- W2B(001) (I4/mcm) on a MgGeP2(001) (I-42d) substrate: r2SCAN+rVV10 with HSE06 band edges (remark: this method failed a lab check: a barrier's change between two metals on one substrate) electron injection barrier 1.21 eV, hole injection barrier 0.875 eV
- TiSi2(111) (Fddd) on a Si3N4(10-10) (P6_3/m) substrate: r2SCAN+rVV10 with HSE06 band edges (remark: this method failed a lab check: a barrier's change between two metals on one substrate) electron injection barrier 3.44 eV, hole injection barrier 2.35 eV
- Al(111) (Fm-3m) on an Ag3AsSe3(11-20) (R3c) substrate: r2SCAN+rVV10 with HSE06 band edges (remark: this method failed a lab check: a barrier's change between two metals on one substrate) electron injection barrier 0.789 eV, hole injection barrier 0.558 eV
- PdSb2(100) (Pa-3) on a LaOF(001) (P4/nmm) substrate: r2SCAN+rVV10 with HSE06 band edges (remark: this method failed a lab check: a barrier's change between two metals on one substrate) electron injection barrier 3.62 eV, hole injection barrier 2.78 eV
- Au(111) (Fm-3m) on a LaAsTe(001) (Pnma) substrate: r2SCAN+rVV10 with HSE06 band edges (remark: this method failed a lab check: a barrier's change between two metals on one substrate) electron injection barrier 0.198 eV, hole injection barrier 0.258 eV
- P4/mmm MnPt(001) on F-43m GaAs(100): r2SCAN+rVV10 with HSE06 band edges (remark: this method failed a lab check: a barrier's change between two metals on one substrate) electron injection barrier 1.05 eV, hole injection barrier 0.260 eV
- BP(001) covered by Cu: r2SCAN with HSE06 band edges (remark: this method failed a lab check: a barrier's change between two contacts on one III–V crystal; this method failed a lab check: a barrier's change between two nitrides or other such compounds on Si or Ge) electron injection barrier 1.17 eV, hole injection barrier 0.780 eV
- W(110) coating on CaZrO3(001): r2SCAN+rVV10 with HSE06 band edges electron injection barrier 1.65 eV
- PrMg(110) (Pm-3m) on a SrUO4(11-20) (R-3m) substrate: r2SCAN+rVV10 with HSE06 band edges (remark: this method failed a lab check: a barrier's change between two metals on one substrate; 4f levels left out) electron injection barrier 0.453 eV, hole injection barrier 2.91 eV
- monolayer ZrS2 on In(001): r2SCAN+rVV10 with HSE06 band edges (remark: this method failed a lab check: a barrier's change between two contacts, against spectra) electron injection barrier 0.315 eV, hole injection barrier 1.67 eV
- Na(100) (Im-3m) on a MoO3(100) (Pnma) substrate: r2SCAN+rVV10 with HSE06 band edges (remark: this method failed a lab check: a barrier's change between two metals on one substrate) electron injection barrier 0.218 eV, hole injection barrier 2.98 eV
- C(0001) (P6_3/mmc) on a SrN2O6(111) (Pa-3) substrate: r2SCAN+rVV10 with HSE06 band edges (remark: this method failed a lab check: a barrier's change between two metals on one substrate) electron injection barrier 0.696 eV, hole injection barrier 5.09 eV
- Mo5Si3(110) (I4/mcm) on a C(110) (Fd-3m) substrate: r2SCAN+rVV10 with HSE06 band edges (remark: this method failed a lab check: a barrier's change between two metals on one substrate) electron injection barrier 4.20 eV, hole injection barrier 1.10 eV
- Nb(110) (Im-3m) on a SiC(110) (F-43m) substrate: r2SCAN+rVV10 with HSE06 band edges (remark: this method failed a lab check: a barrier's change between two metals on one substrate) electron injection barrier 0.551 eV, hole injection barrier 1.67 eV
- Pnma Nb2C(011) on Pnnm RuAs2(010): r2SCAN+rVV10 with HSE06 band edges (remark: this method failed a lab check: a barrier's change between two metals on one substrate) electron injection barrier 0.0476 eV, hole injection barrier 0.951 eV
- PtSn(10-11) (P6_3/mmc) on a NiO(100) (Fm-3m) substrate: r2SCAN+rVV10 with HSE06 band edges (remark: this method failed a lab check: a barrier's change between two metals on one substrate) electron injection barrier 2.76 eV, hole injection barrier 1.87 eV
- InAlP2(110) covered by Zn: r2SCAN with HSE06 band edges (remark: this method failed a lab check: a barrier's change between two contacts on one III–V crystal; this method failed a lab check: a barrier's change between two nitrides or other such compounds on Si or Ge) electron injection barrier 1.13 eV, hole injection barrier 1.10 eV
- Pt(111) (Fm-3m) on an As2Te3(100) (C2/m) substrate: r2SCAN+rVV10 with HSE06 band edges (remark: this method failed a lab check: a barrier's change between two metals on one substrate) electron injection barrier 0.295 eV, hole injection barrier 0.371 eV
- Ta2Ni(211) (I4/mcm) on an AlGa3N4(010) (Cm) [wurtzite (11-20)] substrate: r2SCAN+rVV10 with HSE06 band edges (remark: this method failed a lab check: a barrier's change between two metals on one substrate) electron injection barrier 1.21 eV, hole injection barrier 2.52 eV
- Fm-3m Pt(111) on Fm-3m CeO2(111), fit 3: r2SCAN+rVV10 with HSE06 band edges (remark: this method failed a lab check: a barrier's change between two metals on one substrate) electron injection barrier 0.778 eV, hole injection barrier 2.70 eV
- PtCoO2(0001) (R-3m) on a Sr2GeSe4(010) (Ama2) substrate: r2SCAN+rVV10 with HSE06 band edges (remark: this method failed a lab check: a barrier's change between two metals on one substrate) electron injection barrier 0.201 eV, hole injection barrier 2.43 eV
- Pb(110) (Fm-3m) on an Al5C3N(0001) (P6_3/mmc) substrate: r2SCAN+rVV10 with HSE06 band edges (remark: this method failed a lab check: a barrier's change between two metals on one substrate) electron injection barrier 0.914 eV, hole injection barrier 1.39 eV
- Pm-3m PrCd(110) on Cc Cu2GeSe3(010): r2SCAN+rVV10 with HSE06 band edges (remark: this method failed a lab check: a barrier's change between two metals on one substrate; 4f levels left out) electron injection barrier -0.111 eV, hole injection barrier 0.594 eV
- Hf3AlN(001) (Cmcm) on a ScAl3C3(0001) (P6_3/mmc) substrate: r2SCAN+rVV10 with HSE06 band edges (remark: this method failed a lab check: a barrier's change between two metals on one substrate) electron injection barrier 0.246 eV, hole injection barrier 0.484 eV